[PBEsol] hexagonal Co6WTa in P-6m2, hexagonal, biaxially strained by +0.75% in the (11-20) plane: strain component in the direction normal to (11-20) = -0.535 %